Within r²SCAN+DMFT at 600 K with a fixed double counting, paramagnetic, with an assumed rate for phonons, V2MnCo2NiSb3 (space group #44) (double counting: fixed, bands: r2scan, kelvin: 600) is found to have a DMFT-calculated specific electrical resistance at 600 K of 479 μΩ cm and a DMFT Seebeck coefficient at 600 K of -123 uV/K.
Mn8GeSbTe4 (space group #65) (double counting: fixed, bands: r2scan, kelvin: 600) was studied in r²SCAN+DMFT at 600 K with a fixed double counting, paramagnetic, with an assumed rate for phonons, where its DMFT-calculated specific electrical resistance at 600 K equals 1427 μΩ cm and its DMFT thermopower in the paramagnetic state at 600 K equals -46 uV/K.
Mn5Fe2H13 (space group #160) (double counting: fixed, bands: r2scan, kelvin: 600) was studied in r²SCAN+DMFT at 600 K with a fixed double counting, paramagnetic, with an assumed rate for phonons, where its DMFT-calculated specific electrical resistance at 600 K equals 815 μΩ cm and its DMFT thermopower in the paramagnetic state at 600 K equals -107 uV/K.
Within r²SCAN+DMFT at 600 K, paramagnetic, with an assumed rate for phonons, Sr3TiV2O9 (space group #164) (double counting: following, bands: r2scan, kelvin: 600) (remark: with mostly assumed scattering) is found to have a DMFT-calculated specific electrical resistance at 600 K of 171 μΩ cm.
CrFe3Si4 (space group Im-3m) was studied in r²SCAN+DMFT at 600 K with a fixed double counting, paramagnetic, with an assumed rate for phonons (remark: with mostly assumed scattering), where its DMFT-calculated specific electrical resistance at 600 K equals 38 μΩ cm and its DMFT Seebeck coefficient at 600 K equals 1 uV/K.
Within PBEsol+DMFT at 600 K, paramagnetic, with an assumed rate for phonons, CaMgMnTi3O8 (space group #160) (double counting: following, bands: pbesol, kelvin: 600) (remark: with mostly assumed scattering) is found to have a DMFT-calculated specific electrical resistance at 600 K of 310 μΩ cm and a DMFT Seebeck coefficient at 600 K of -62 uV/K.
FeNiB2 (space group Amm2) (double counting: fixed, bands: r2scan, kelvin: 600) was studied in r²SCAN+DMFT at 600 K with a fixed double counting, paramagnetic, with an assumed rate for phonons, where its DMFT-calculated specific electrical resistance at 600 K equals 120 μΩ cm.
Within r²SCAN+DMFT at 600 K with a fixed double counting, paramagnetic, with an assumed rate for phonons, MnFeSi2 (space group #4) (double counting: fixed, bands: r2scan, kelvin: 600) is found to have a DMFT-calculated specific electrical resistance at 600 K of 257 μΩ cm.
Within r²SCAN+DMFT at 600 K with a fixed double counting, paramagnetic, with an assumed rate for phonons, Mn4FeGe3N8 (space group #81) (double counting: fixed, bands: r2scan, kelvin: 600) is found to have a DMFT-calculated specific electrical resistance at 600 K of 691 μΩ cm and a DMFT thermopower in the paramagnetic state at 600 K of -9 uV/K.
MnCu7 (space group #12) was studied in r²SCAN+DMFT at 600 K with a fixed double counting, paramagnetic, with an assumed rate for phonons, where its DMFT-calculated specific electrical resistance at 600 K equals 70 μΩ cm and its DMFT Seebeck coefficient at 600 K equals 17 uV/K.
Tb2Fe12As7 (space group P-6) (double counting: fixed, bands: r2scan, kelvin: 600) was studied in r²SCAN+DMFT at 600 K with a fixed double counting, paramagnetic, with an assumed rate for phonons, where its DMFT-calculated specific electrical resistance at 600 K equals 198 μΩ cm and its DMFT thermopower in the paramagnetic state at 600 K equals 7 uV/K.
FeZn3 (space group Pm-3m) (double counting: fixed, bands: r2scan, kelvin: 600) was studied in r²SCAN+DMFT at 600 K with a fixed double counting, paramagnetic, with an assumed rate for phonons, where its DMFT-calculated specific electrical resistance at 600 K equals 96 μΩ cm.
MgMn3N (space group Pm-3m) (double counting: fixed, bands: r2scan, kelvin: 600) was studied in r²SCAN+DMFT at 600 K with a fixed double counting, paramagnetic, with an assumed rate for phonons, where its DMFT-calculated specific electrical resistance at 600 K equals 239 μΩ cm and its DMFT thermopower in the paramagnetic state at 600 K equals -2 uV/K.
Within r²SCAN+DMFT at 600 K with a fixed double counting, paramagnetic, with an assumed rate for phonons, Li3Mn3Sn2 (space group #12) (double counting: fixed, bands: r2scan, kelvin: 600) is found to have a DMFT-calculated specific electrical resistance at 600 K of 290 μΩ cm and a DMFT thermopower in the paramagnetic state at 600 K of 3 uV/K.
Co2Pt (space group #63) (double counting: fixed, bands: r2scan, kelvin: 600) was studied in r²SCAN+DMFT at 600 K with a fixed double counting, paramagnetic, with an assumed rate for phonons, where its DMFT-calculated specific electrical resistance at 600 K equals 29 μΩ cm.
Within r²SCAN+DMFT at 600 K, paramagnetic, with an assumed rate for phonons, BaSrCrWO6 (space group #216) (double counting: following, bands: r2scan, kelvin: 600) is found to have a DMFT-calculated specific electrical resistance at 600 K of 307 μΩ cm and a DMFT Seebeck coefficient at 600 K of -12 uV/K.
Ca122 (CaFe2As2) (space group #164) (double counting: fixed, bands: r2scan, kelvin: 600) was studied in r²SCAN+DMFT at 600 K with a fixed double counting, paramagnetic, with an assumed rate for phonons, where its DMFT-calculated specific electrical resistance at 600 K equals 369 μΩ cm and its DMFT Seebeck coefficient at 600 K equals -16 uV/K.
NiPtO2 (space group R-3m) (double counting: following, bands: r2scan, kelvin: 600) was studied in r²SCAN+DMFT at 600 K, paramagnetic, with an assumed rate for phonons (remark: with mostly assumed scattering), where its DMFT-calculated specific electrical resistance at 600 K equals 23 μΩ cm.
Within r²SCAN+DMFT at 600 K with a fixed double counting, paramagnetic, with an assumed rate for phonons, Co5Ga8 (space group #88) (double counting: fixed, bands: r2scan, kelvin: 600) (remark: with mostly assumed scattering) is found to have a DMFT-calculated specific electrical resistance at 600 K of 182 μΩ cm and a DMFT Seebeck coefficient at 600 K of -3 uV/K.
Within r²SCAN+DMFT at 600 K with a fixed double counting, paramagnetic, with an assumed rate for phonons, triiron aluminide (Fe3Al) (space group #139) (double counting: fixed, bands: r2scan, kelvin: 600) is found to have a DMFT-calculated specific electrical resistance at 600 K of 154 μΩ cm and a DMFT thermopower in the paramagnetic state at 600 K of -7 uV/K.
Within r²SCAN+DMFT at 600 K with a fixed double counting, paramagnetic, with an assumed rate for phonons, LiFe3AlSi3N8 (space group #81) (double counting: fixed, bands: r2scan, kelvin: 600) is found to have a DMFT-calculated specific electrical resistance at 600 K of 1096 μΩ cm and a DMFT thermopower in the paramagnetic state at 600 K of 8 uV/K.
Within r²SCAN+DMFT at 600 K, paramagnetic, with an assumed rate for phonons, RuVO4 (space group #113) (double counting: following, bands: r2scan, kelvin: 600) is found to have a DMFT-calculated specific electrical resistance at 600 K of 406 μΩ cm.
Within r²SCAN+DMFT at 600 K, paramagnetic, with an assumed rate for phonons, NiAlO2 (space group #12) (double counting: following, bands: r2scan, kelvin: 600) is found to have a DMFT-calculated specific electrical resistance at 600 K of 222 μΩ cm.